According to ωB97X-D3(BJ), the gas-phase addition pathway from CrO$_{2}$Cl$_{2}$ + HI to CrO(OH)Cl$_{2}$I (remark: hybrids probably favor this open-shell state too much) has a q$_{Hirshfeld}$(Cr) in the product of 0.58 e.